Calculated properties

## bare Cu2O(111), Si atom (in Cl3Si; bonded to 3 Cl, and to O of the surface) of reacted SiCl4 (split into Cl3Si (on Cu and O) and Cl (on Cu)), coverage 0.81 per nm²
r²SCAN ΔSCF on r²SCAN+rVV10 geometries results
remark: not checked against measurements; another termination may be more stable; the surface is metastable, as it has a lower form; includes a rearrangement of the slab; other products may be lower; less sure, as electrons probably drifted into a level that the hole pulls down
EB(Si 2p3/2) − EB(Si 2p3/2 of Si bonded to 4 Cl in gas-phase SiCl4): -1.56 eV
Si 2p3/2 core-level shift minus its initial-state part, relative to Si bonded to 4 Cl in gas-phase SiCl4: -1.80 eV

## W(CO)6 adsorbed on bare hexagonal La2O3(0001), coverage 0.83 per nm², intact
r²SCAN+rVV10 results
surface preparation energy (distortion to the adsorption geometry): 1.36 eV
adsorbate distortion energy: 2.00 eV
interaction energy of the deformed adsorbate and surface: -4.54 eV
adsorption energy contribution from nonlocal vdW correlation: -0.64 eV

## ZrO2 (polar orthorhombic Pca2₁) doped with Gd on 12.5% of the cation sublattice and charge-balanced by vacancies on 3.12% of O sites, clamped to the polar phase's (001) plane at 0% biaxial strain, in its own lowest orientation, one quasi-random Zr28Gd4O62 cell
r²SCAN+rVV10 results
mean Gd charge state from Bader partitioning, positive for electron loss: 2.21 e
mean Zr charge state from Bader partitioning, positive for electron loss: 2.68 e
mean O charge state from Bader partitioning, positive for electron loss: -1.35 e

## Si(001)-(2×1):Br, neutral Te atom on Si's site, 2.36 nm² cell
r²SCAN+rVV10 results
mean Te–host bond distance at a ninth-layer site: 2.67 angstrom
d̄(Te–host), top layer, without the site's Br: 2.64 angstrom